{"formula": "Co4Al3Si", "sg": "P4/mmm, No. 123", "xc": "PET-OMat-S (machine-learned potential)", "elastic stiffness coefficient c44 [GPa]": 127.8, "Poisson's ratio (Hill)": 0.299, "v_L (polycrystal) [km/s]": 6.855, "transverse acoustic velocity v_T in polycrystalline form [km/s]": 3.669, "elastic-constant Debye temperature T_D [K]": 542.4}